Simulation summary

When the reaction O-H* + O-Ga(NMe2)2* → (O)2Ga(NMe2)* + HNMe2 (later ligand exchange; following O-H* + Ga(NMe2)3 → O-Ga(NMe2)2* + HNMe2; the grafted Ga is bonded to one O and one OH of the surface) on β-phase Ga₂O₃(010) surface after hydroxylation, with areal densities of 5.8 nm⁻² for terminal OH and 5.8 nm⁻² for bridging OH (surface supercell of 1.37 nm²) is calculated with ωB97M-V//r2SCAN+rVV10 (remark: not checked against measurements; other bonds change too), the ΔE to the non-interacting products (reaction energy) is 0.95 eV, the reaction energy ΔE before by-product desorption, products adsorbed is 0.17 eV and the E_des of the gaseous product is 0.78 eV.
We ran RPBE//rev-vdW-DF2 on the reaction SiCl2N(C(CH3)(NCH3))(CH3)* → Me-amd* + SiCl2* on Co/Si-terminated CoSi2(110) (Me-amd: N,N'-dimethylacetamidinate) (remark: not checked against measurements) and found that its reaction energy with each species adsorbed separately is -0.58 eV.